Calculated properties

1. (0001)-oriented beta-Si3N4 with surface concentrations of 6.0 NH2/nm2 and 6.0 NH/nm2, reaction N-H* + Sn(iPr)(NMe2)3 → N-Sn(iPr)(NMe2)2* + HNMe2 (first ligand exchange), simulation box cross-sectional area: 1.50 nm2: transition-state theory on rev-vdW-DF2//r²SCAN+rVV10 (remark: r2SCAN+rVV10 missed its lab check on barriers) lg(k/s⁻¹) for passage over the barrier from the adsorbed state at 100 °C -1.1, lg(k/s⁻¹) for passage over the barrier from the adsorbed state at 200 °C 1.8, lg(k/s⁻¹) for passage over the barrier from the adsorbed state at 300 °C 3.7, lg(k/s⁻¹) for passage over the barrier from the adsorbed state at 400 °C 5.0
2. diamond(110) surface, elsewhere covered by H, reaction SiH3* → SiH2* + H* (decomposition of an adsorbed fragment; the group's H moves to a surface C atom that is bonded to its site) at two bonded surface atoms (C-SiH3 and bare C), simulation box cross-sectional area: 1.07 nm2: transition-state theory on HSE06-D3(BJ)//r²SCAN+rVV10 with a CCSD(T) cluster correction (remark: r2SCAN+rVV10 missed its lab check on barriers; the reference surface relaxed to a lower form) log₁₀ k at 700 °C (barrier crossing, k in s⁻¹) 7.6, log₁₀ k at 900 °C (barrier crossing, k in s⁻¹) 8.5, log₁₀ k at 1100 °C (barrier crossing, k in s⁻¹) 9.2
3. otherwise H-covered AlN(0001), reaction B(C2H5)3(g) + NH2* → NH(B(C2H5)2)* + C2H6(g) (exchange with a surface group; the two bonds swap partners) at a surface Al atom, H on three top atoms in four, a neighbouring Al bears H, 1.00 nm² cell: transition-state theory on r²SCAN+rVV10 (remark: not checked against measurements; the surface rearranged as it relaxed) lg(k/s⁻¹) for passage over the barrier from the adsorbed state at 1100 °C 8.4, lg(k/s⁻¹) for passage over the barrier from the adsorbed state at 1350 °C 9.2, lg(k/s⁻¹) for passage over the barrier from the adsorbed state at 1600 °C 9.8
4. α-cristobalite SiO2(101) with 4.9 single silanols per nm², reaction O-H* + Pd(acac)2 → O-Pd(acac)* + Hacac (first ligand exchange), 1.63 nm² cell: transition-state theory on HSE06-D3(BJ)//r²SCAN+rVV10 (remark: r2SCAN+rVV10 missed its lab check on barriers; the products lie above the transition state) lg(k/s⁻¹) for passage over the barrier from the adsorbed state at 100 °C -2.6, lg(k/s⁻¹) for passage over the barrier from the adsorbed state at 200 °C 0.5, lg(k/s⁻¹) for passage over the barrier from the adsorbed state at 300 °C 2.6, lg(k/s⁻¹) for passage over the barrier from the adsorbed state at 400 °C 4.1
5. TiN(111) with a full monolayer of NH in the next-layer N positions, reaction N-TiBr3* + NH3 → N-TiBr2(NH2)* + HBr (co-reactant's ligand exchange; following N-H* + TiBr4 → N-TiBr3* + HBr; the grafted Ti is bonded to one N and two NH of the surface), slab model with a 0.93 nm² lateral cell: transition-state theory on r²SCAN+rVV10 (remark: this method missed its lab check on barriers; a higher saddle may lie on the way; a lower path may exist; the products lie above the transition state) common logarithm of the rate constant in s⁻¹ for the adsorbed reactant to cross the barrier at 300 °C -1.4, common logarithm of the rate constant in s⁻¹ for the adsorbed reactant to cross the barrier at 400 °C 0.6
6. hydroxylated monoclinic HfO2(001), with 7.6 bridging OH per nm², reaction O-H* + O-GaMe2* → (O)2GaMe* + CH4 (later ligand exchange; following O-H* + GaMe3 → O-GaMe2* + CH4; the grafted Ga is bonded to two O of the surface), 1.06 nm² cell: transition-state theory on r²SCAN+rVV10 (remark: this method missed its lab check on barriers; may be largely strain) log₁₀ k at 100 °C (barrier crossing, k in s⁻¹) -7.8, log₁₀ k at 200 °C (barrier crossing, k in s⁻¹) -3.6, log₁₀ k at 300 °C (barrier crossing, k in s⁻¹) -0.8, log₁₀ k at 400 °C (barrier crossing, k in s⁻¹) 1.1
7. Si(100)-(2×1), with one H on each dimer atom, etch step (*Si)SiI3 → *SiI + SiI2(g) (SiI2 leaving; once the site has reacted with 2 HI), 1.18 nm² cell: transition-state theory on RPBE//r²SCAN+rVV10 (remark: r2SCAN+rVV10 missed its lab check on barriers) log₁₀ k at 25 °C (barrier crossing, k in s⁻¹) -5.8, log₁₀ k at 250 °C (barrier crossing, k in s⁻¹) 2.4, log₁₀ k at 600 °C (barrier crossing, k in s⁻¹) 6.7
8. otherwise H-covered Si(110), reaction F* + H* → HF(g) (recombinative desorption) at two top atoms that face each other across a trough (Si-F and Ge-H), 1.25 nm² cell: transition-state theory on HSE06-D3(BJ)//r²SCAN+rVV10 (remark: r2SCAN+rVV10 missed its lab check on barriers; the products lie above the transition state; the saddle may be that of another motion) log10 k (k in s⁻¹) at 400 °C -7.3, log10 k (k in s⁻¹) at 600 °C -2.4, log10 k (k in s⁻¹) at 800 °C 0.6, log10 k (k in s⁻¹) at 1000 °C 2.7
9. RuAl(110) with 1.0 Br per nm² on its terrace, etch step *Ru + *Br → RuBr(g) (the Ru is an adatom, and takes Br from the terrace), 1.00 nm² cell: transition-state theory on rev-vdW-DF2//r²SCAN+rVV10 (remark: not checked against measurements; its electronic state is in doubt; r2SCAN+rVV10's magnetism here may be an artefact; the products lie above the transition state) log10 k for crossing the barrier at 25 °C (k in s⁻¹) 9.6, log10 k for crossing the barrier at 250 °C (k in s⁻¹) 10.8, log10 k for crossing the barrier at 600 °C (k in s⁻¹) 11.5
10. bare Si0.75Ge0.25(001)-2×1 surface, epitaxially strained to silicon (−1.0%), reaction Se (adatom) + Si (top layer) → Se (top layer) + Si (adatom) (an adatom's exchange into the top layer), slab model with a 2.36 nm² lateral cell: transition-state theory on RPBE//r²SCAN+rVV10 (remark: not checked against measurements; a bare dimer is flat rather than buckled in some state; one random arrangement of the alloy; this method's largest rise lies between other states) log10 k (k in s⁻¹) at 400 °C 1.5, log10 k (k in s⁻¹) at 600 °C 4.2, log10 k (k in s⁻¹) at 800 °C 5.8, log10 k (k in s⁻¹) at 1000 °C 7.0
11. (2×2) reconstruction of clean InP(111)A, reaction GaCl3(g) → GaCl2* + Cl* (dissociative adsorption; GaCl2 goes to the P atom and Cl to the In atom) at two bonded surface atoms (bare In and bare P), slab model with a 1.80 nm² lateral cell: transition-state theory on HSE06-D3(BJ)//r²SCAN+rVV10 (remark: r2SCAN+rVV10 missed its lab check on barriers) common logarithm of the rate constant in s⁻¹ for the adsorbed reactant to cross the barrier at 400 °C 11.7, common logarithm of the rate constant in s⁻¹ for the adsorbed reactant to cross the barrier at 550 °C 11.8, common logarithm of the rate constant in s⁻¹ for the adsorbed reactant to cross the barrier at 700 °C 11.9
12. slab of Ge(111) whose top-layer atoms are each capped with one H, etch step (*Ge)GeBr3 → *GeBr + GeBr2(g) (GeBr2 leaving), simulation box with 1.25 nm² in-plane area: transition-state theory on r²SCAN+rVV10 (remark: this method missed its lab check on barriers) log₁₀ k at 25 °C (barrier crossing, k in s⁻¹) -4.7, log₁₀ k at 250 °C (barrier crossing, k in s⁻¹) 2.8, log₁₀ k at 600 °C (barrier crossing, k in s⁻¹) 6.8